| formula | symmetry | case | theory | remark | result |
|---|---|---|---|---|---|
| trigonal AgLi₂LaP₂ | P-3m1, No. 164 | same cell size and shape as NaLi₂LaP₂ | DFT-HSE06 | - | theoretical Eg^dir 1.022 eV |
| trigonal Mg₂In₂Se₅ | P-3m1, No. 164 | - | r2SCAN+D3(BJ) | - | me* 0.15 m_0 |
| AgIn3P2Te2 | P-4m2 | - | DFT (LDA) | - | B0 59 GPa |
| rhombohedral Pb₃Cl₃IBr₂ | R3, No. 146 | - | rVV10 | - | directional harmonic mean hole mass ⟨1/mh*⟩⁻¹ 0.890 m_0; GH 7.27 GPa; polycrystalline Young's modulus (Hill) 19.23 GPa; frequency of the highest optical mode at Γ in the computed cell 158.2 1/cm; formation energy referenced to the P3m1 phases of PbClI and PbClBr 2.747 meV atom⁻¹; VRH Poisson's ratio 0.322 |
| tetragonal RuPtAl₂ | P4/mmm, No. 123 | - | optB88-vdW | without LO-TO splitting | highest optical phonon frequency at Γ 320 1/cm |
| MnIrO3 | R-3 | - | vdW-DF-cx | not the ground state | magnetization M 0.00 μB per atom |
| tetragonal Y₂TiInN | P4/mmm, No. 123 | same cell size and shape as Y₂HfInN | PBEsol+DMFT | - | max. long-lived d moment (PM state) 0.766 Bohr magnetons; largest instantaneous d-electron local moment 1.697 Bohr magnetons; quasiparticle mass enhancement factor m*/mb 1.896 |
| orthorhombic ordered LuIn₀.₅Ga₀.₅N₂ | Amm2, No. 38 | - | DFT-HSE06 | without LO-TO splitting | highest optical phonon frequency at Γ 623 1/cm |